DFT results

With r2SCAN, we obtain for a (11-20)-oriented surface of Au4In2Sb (space group R-3m, no. 166) (slab thickness = 7.2 Å) a DOS near E_F (about ±0.2 eV) of 0.319 states/eV per atom.
Calculations on Mo5Ag (space group P2/m, no. 10) with HSE06 yield a DOS near E_F (about ±0.2 eV) of 0.443 states/eV per atom.
Calculations on a (100)-oriented surface of HfPd2Au6 (space group C2/m, no. 12) (slab thickness = 11.7 Å) with PBEsol yield a DOS near E_F (about ±0.2 eV) of 0.446 states/eV per atom.
With optB88-vdW, we obtain for a (100)-oriented surface of BaPdGe3 (space group I4mm, no. 107) (slab thickness = 6.8 Å) a DOS near E_F (about ±0.2 eV) of 0.505 states/eV per atom.
With r2SCAN, we obtain for a (0001)-oriented surface of In2Se (space group P63/mmc, no. 194) (slab thickness = 22.5 Å) a DOS near E_F (about ±0.2 eV) of 0.245 states/eV per atom.
Calculations on the (0001) surface of ScPd2In2 (space group P-3m1) (5.5 Å film) with PBEsol (remark: doubtful) yield a DOS near E_F (about ±0.2 eV) of 0.501 states/eV per atom.
Calculations on a (110)-oriented surface of Ru4FeGa5 (space group P4/mmm, no. 123) (slab thickness = 4.2 Å) with HSEsol yield a DOS near E_F (about ±0.2 eV) of 0.431 states/eV per atom and a max. atomic spin moment m_s of 3.137 μB.
With PBEsol, we obtain for a (110)-oriented surface of Hf5VRu4 (space group P4/mmm, no. 123) (slab thickness = 6.8 Å) (remark: doubtful) a DOS near E_F (about ±0.2 eV) of 0.818 states/eV per atom, a DOS spin polarization near E_F of -3.05 % and a max. atomic spin moment m_s of 2.067 μB.
Calculations on a (001)-oriented surface of SiSn (space group Fmmm, no. 69) (11.0 Å layer with hydrogen surface passivation) with rev-vdW-DF2 yield a DOS near E_F (about ±0.2 eV) of 0.031 states/eV per atom.
Calculations on a (11-20)-oriented surface of LaRhGe (space group P63/mmc, no. 194) (slab thickness = 6.4 Å) with r²SCAN+SOC yield a DOS near E_F (about ±0.2 eV) of 0.961 states/eV per atom.
With PBEsol, we obtain for the (101) surface of AgAl3 (space group P4/nmm) (11.3 Å film) (remark: doubtful) a DOS near E_F (about ±0.2 eV) of 0.372 states/eV per atom.
With r²SCAN+rVV10, we obtain for CrRu3 (space group P-6m2, no. 187) a DOS near E_F (about ±0.2 eV) of 0.928 states/eV per atom and a Fermi velocity averaged over the Fermi surface of 4.586 10⁵ m/s.